DFT results

With transition-state theory on HSE06-D3(BJ)//r²SCAN+rVV10, we obtain for the etch step (*O)Si(CH3)3 + HF(g) → *OH + SiF(CH3)3(g) (HF breaking the last Si-O back bond) on α-cristobalite SiO2(101) with 4.9 single silanols per nm² (1.63 nm² cell) (remark: r2SCAN+rVV10 missed its lab check on barriers; a lower path may exist) a log10 of the rate of crossing the barrier in s⁻¹ (from the gas at 1 Torr, per free site, 25 °C) of -13.9, a log10 of the rate of crossing the barrier in s⁻¹ (from the gas at 1 Torr, per free site, 250 °C) of -7.0, a log10 of the rate of crossing the barrier in s⁻¹ (from the gas at 1 Torr, per free site, 600 °C) of -3.3, a log10 of the rate constant of crossing the barrier in s⁻¹ (from the adsorbed state, 25 °C) of -13.5, a log10 of the rate constant of crossing the barrier in s⁻¹ (from the adsorbed state, 250 °C) of -2.1 and a log10 of the rate constant of crossing the barrier in s⁻¹ (from the adsorbed state, 600 °C) of 4.0.

With transition-state theory on HSE06-D3(BJ)//r²SCAN+rVV10, we obtain for the reaction SiCl2(g) + H* → SiHCl2* (insertion in a surface bond) at a surface Si atom on unrelaxed (coherent) Si₀.₇₅Ge₀.₂₅(001)-(2×1) layer with the in-plane lattice of Si, −1.0% strain, H-terminated surface (surface supercell of 2.36 nm²) (remark: not checked against measurements; one random arrangement of the alloy) a log10 of the rate of crossing the barrier in s⁻¹ (from the gas at 1 Torr, per free site, 400 °C) of 2.2, a log10 of the rate of crossing the barrier in s⁻¹ (from the gas at 1 Torr, per free site, 600 °C) of 2.0, a log10 of the rate of crossing the barrier in s⁻¹ (from the gas at 1 Torr, per free site, 800 °C) of 2.0, a log10 of the rate of crossing the barrier in s⁻¹ (from the gas at 1 Torr, per free site, 1000 °C) of 2.0, a log10 of the rate constant of crossing the barrier in s⁻¹ (from the adsorbed state, 400 °C) of 6.6 and a log10 of the rate constant of crossing the barrier in s⁻¹ (from the adsorbed state, 600 °C) of 7.9.

With transition-state theory on HSE06-D3(BJ)//r²SCAN+rVV10, we obtain for the etch step (*Si)2CF2 + HF(g) → (*Si)CHF2 + *SiF (HF breaking the C-Si back bond; once the site has reacted with 1 F2; C in place of the reacting Si atom) on fluorine-passivated Si(100)-2×1 surface with one fluorine atom on each dimer atom (in-plane cell area of 1.18 nm²) (remark: r2SCAN+rVV10 missed its lab check on barriers) a log10 of the rate of crossing the barrier in s⁻¹ (from the gas at 1 Torr, per free site, 25 °C) of -29.3, a log10 of the rate of crossing the barrier in s⁻¹ (from the gas at 1 Torr, per free site, 250 °C) of -15.4, a log10 of the rate of crossing the barrier in s⁻¹ (from the gas at 1 Torr, per free site, 600 °C) of -7.9, a log10 of the rate constant of crossing the barrier in s⁻¹ (from the adsorbed state, 25 °C) of -22.9 and a log10 of the rate constant of crossing the barrier in s⁻¹ (from the adsorbed state, 250 °C) of -7.8.

Calculations on the etch step (*C)3SiH + HCl(g) → (*C)2SiHCl + *CH (HCl breaking the Si-C back bond) on 4H-SiC(0001), with one H on each top Si atom (0.98 nm² cell) with transition-state theory on r²SCAN+rVV10 (remark: this method missed its lab check on barriers; on the hexagonally stacked one of this polytype's two terraces) yield a log10 of the rate of crossing the barrier in s⁻¹ (from the gas at 1 Torr, per free site, 25 °C) of -40.2, a log10 of the rate of crossing the barrier in s⁻¹ (from the gas at 1 Torr, per free site, 250 °C) of -21.8, a log10 of the rate of crossing the barrier in s⁻¹ (from the gas at 1 Torr, per free site, 600 °C) of -11.8 and a log10 of the rate constant of crossing the barrier in s⁻¹ (from the adsorbed state, 25 °C) of -34.1.

With transition-state theory on RPBE//r²SCAN+rVV10, we obtain for the etch step (*N)2(*NH)Si(NH2) + H2O(g) → (*N)2(*NH)Si(OH) + NH3(g) (H2O replacing NH2) on amorphous Si3N4 with 4.3 NH2 and 4.3 NH per nm² (at the Si that starts bonded to N at 1.71, N at 1.71, N at 1.81 and N at 1.85 Å, whose 1.71 Å bond breaks, 1.16 nm² cell) (remark: r2SCAN+rVV10 missed its lab check on barriers; its edge-sharing tetrahedra may be unusually reactive; one patch of a glass that a learned potential made; one site of one small amorphous model; other bonds change too; the surface is metastable, as it has a lower form) a log10 of the rate of crossing the barrier in s⁻¹ (from the gas at 1 Torr, per free site, 25 °C) of -21.0, a log10 of the rate of crossing the barrier in s⁻¹ (from the gas at 1 Torr, per free site, 250 °C) of -11.2 and a log10 of the rate of crossing the barrier in s⁻¹ (from the gas at 1 Torr, per free site, 600 °C) of -5.9.

With transition-state theory on rev-vdW-DF2//r²SCAN+rVV10, we obtain for the etch step (*Ge)(*GeCl)(*Si)SiCl + HCl(g) → (*Ge)(*GeCl)SiCl2 + *SiH (HCl breaking the Si-Si back bond) on Cl-terminated Si₀.₅Ge₀.₅(100)-(2×1) surface with one Cl per dimer atom (cell area 1.22 nm²) (remark: r2SCAN+rVV10 missed its lab check on barriers; one random arrangement of the alloy) a log10 of the rate of crossing the barrier in s⁻¹ (from the gas at 1 Torr, per free site, 25 °C) of -20.2, a log10 of the rate of crossing the barrier in s⁻¹ (from the gas at 1 Torr, per free site, 250 °C) of -10.3, a log10 of the rate of crossing the barrier in s⁻¹ (from the gas at 1 Torr, per free site, 600 °C) of -4.9 and a log10 of the rate constant of crossing the barrier in s⁻¹ (from the adsorbed state, 25 °C) of -13.4.

Calculations on the etch step *Hf + *OH + HF(g) → *Hf-F + H2O(g) (HF turning OH into H2O; once the site has reacted with 1 HF) on bare monoclinic HfO2(001) (1.06 nm² cell) with transition-state theory on HSE06-D3(BJ)//r²SCAN+rVV10 (remark: not checked against measurements; a lower path may exist; the products lie above the transition state; the surface is metastable, as it has a lower form) yield a log10 of the rate of crossing the barrier in s⁻¹ (from the gas at 1 Torr, per free site, 250 °C) of 2.8, a log10 of the rate of crossing the barrier in s⁻¹ (from the gas at 1 Torr, per free site, 600 °C) of 2.7, a log10 of the rate constant of crossing the barrier in s⁻¹ (from the adsorbed state, 25 °C) of 2.3, a log10 of the rate constant of crossing the barrier in s⁻¹ (from the adsorbed state, 250 °C) of 6.8 and a log10 of the rate constant of crossing the barrier in s⁻¹ (from the adsorbed state, 600 °C) of 9.3.

With transition-state theory on rev-vdW-DF2//r²SCAN+rVV10, we obtain for the reaction SiH4(g) → SiH3* + H* (dissociative adsorption) at the two atoms of one dimer (bare Ge and bare Ge) on biaxially strained (−1.5%) clean Ge(001)-(2×1) (surface supercell of 2.48 nm²) (remark: r2SCAN+rVV10 missed its lab check on barriers) a log10 of the rate of crossing the barrier in s⁻¹ (from the gas at 1 Torr, per free site, 300 °C) of -0.9, a log10 of the rate of crossing the barrier in s⁻¹ (from the gas at 1 Torr, per free site, 400 °C) of -0.2, a log10 of the rate of crossing the barrier in s⁻¹ (from the gas at 1 Torr, per free site, 500 °C) of 0.3, a log10 of the rate constant of crossing the barrier in s⁻¹ (from the adsorbed state, 300 °C) of 6.5, a log10 of the rate constant of crossing the barrier in s⁻¹ (from the adsorbed state, 400 °C) of 7.4 and a log10 of the rate constant of crossing the barrier in s⁻¹ (from the adsorbed state, 500 °C) of 8.0.